With r2SCAN+rVV10, we obtain for a single quintuple layer of AlInTe3 in the α-In2Se3 type with Te-Al-Te-In-Te atomic sheets from the bottom (relaxed from a polar start, fourfold metal below and sixfold above) (remark: not checked against measurements; another form is lower than the polar one) a separation of the two outermost atomic planes of 7.06 Å, a height of the middle anion above the metals' mean of 0.339 Å, an out-of-plane 2D polarization (positive upward) of -9.9 pC/m and an electrostatic potential step ΔV (upper minus lower vacuum) of -1.118 V.